Simulation summary

DFT (LDA) gives ScNbN2 (space group P3m1) (remark: doubtful: it includes the strain energy of another functional's geometry) a relative energy vs. P63/mmc ordering of 236.9 meV atom⁻¹.